Computed values

LaB₃O₆ (space group No. 15), native boron interstitial, in the growth that favours it most by r²SCAN with HSE06 band edges (remark: further charges may be stable) => defect formation energy of the +3 charge state for E_F at the valence band edge -6.60 eV
Ca3WO6 (space group P21/c), W vacancy, in the growth that favours it most by r²SCAN with HSE06 band edges => defect formation energy of the -4 charge state for E_F at the valence band edge 16.30 eV, defect formation energy of the -6 charge state for E_F at the valence band edge 23.82 eV
C₁₀H₈N₆Se₂Zn (space group No. 64), sulfur substitutional on nitrogen, site 8f at 0 0.1 0.86, in equilibrium with the phases into which the crystal would decompose by r²SCAN+rVV10 with HSE06 band edges => defect formation energy of the +1 charge state for E_F at the valence band edge 0.24 eV
Ca₂V₂O₇ (space group No. 12), molybdenum substitutional on vanadium, in the growth that favours it most by r²SCAN with HSE06 band edges => defect formation energy of the +1 charge state for E_F at the valence band edge -2.87 eV, defect formation energy of the 0 charge state for E_F at the valence band edge 0.90 eV, defect formation energy of the -1 charge state for E_F at the valence band edge 5.06 eV
baddeleyite-type TaON, carbon substitutional on oxygen, in the growth that favours it most by r²SCAN with HSE06 band edges (remark: further charges may be stable) => defect formation energy of the +2 charge state for E_F at the valence band edge 0.08 eV
PbTiO₃ (space group No. 15), niobium substitutional on titanium, site 4e at 0 0.7 0.25, in the growth that favours it most by r²SCAN with HSE06 band edges => defect formation energy of the +1 charge state for E_F at the valence band edge -2.02 eV, defect formation energy of the 0 charge state for E_F at the valence band edge 1.26 eV, defect formation energy of the -1 charge state for E_F at the valence band edge 5.02 eV
2H-MoTe2 (space group P63/mmc), O on Te's site, in the growth that favours it most by r²SCAN+rVV10 with HSE06 band edges => defect formation energy of the 0 charge state for E_F at the valence band edge 1.17 eV
Hf₂ON₂ (space group No. 1), nitrogen-site vacancy, site 1a at 0.98 0.2 0.92, in the growth that favours it most by r²SCAN with HSE06 band edges (remark: further charges may be stable) => defect formation energy of the +1 charge state for E_F at the valence band edge 0.03 eV
Sr₂GeO₄ (space group No. 33), chlorine substitutional on oxygen, site 4a at 0.14 0.33 0.61, in the growth that favours it most by r²SCAN with HSE06 band edges => defect formation energy of the +1 charge state for E_F at the valence band edge -0.95 eV
Ba(NO₃)Cl (space group No. 62), chlorine-on-oxygen antisite, site 8d at 0.07 0.55 0.35, in equilibrium with the phases into which the crystal would decompose by r²SCAN with HSE06 band edges (remark: further charges may be stable) => defect formation energy of the +1 charge state for E_F at the valence band edge 1.12 eV
Ruddlesden-Popper Sr₂SnO₄ (space group No. 139), aluminum substitutional on tin, in the growth that favours it most by r²SCAN with HSE06 band edges (remark: further charges may be stable) => defect formation energy of the 0 charge state for E_F at the valence band edge 0.93 eV
Ag3NSeO3 (space group R3c), S on N's site, in equilibrium with the phases into which the crystal would decompose by r²SCAN with HSE06 band edges => defect formation energy of the +1 charge state for E_F at the valence band edge 1.10 eV
ordered MgBr₀.₅Cl₁.₅ (space group No. 166), native chlorine interstitial, in the growth that favours it most by r²SCAN+rVV10 with HSE06 band edges => defect formation energy of the +1 charge state for E_F at the valence band edge 1.38 eV
Mg₃V₂O₈ (space group No. 166), oxygen-site vacancy, site 18h at 0.15 0.85 0.58, in the growth that favours it most by r²SCAN with HSE06 band edges (remark: further charges may be stable) => defect formation energy of the +2 charge state for E_F at the valence band edge -3.48 eV, defect formation energy of the +1 charge state for E_F at the valence band edge -1.03 eV
CaZnO₂ (space group No. 33), calcium-on-zinc antisite, in the growth that favours it most by r²SCAN with HSE06 band edges => defect formation energy of the 0 charge state for E_F at the valence band edge 0.60 eV
CuNb3O8 (space group P21/c), F on O's site, site 4e at 0.15 0.07 0.45, in the growth that favours it most by r²SCAN with HSE06 band edges (remark: further charges may be stable) => defect formation energy of the +1 charge state for E_F at the valence band edge 0.20 eV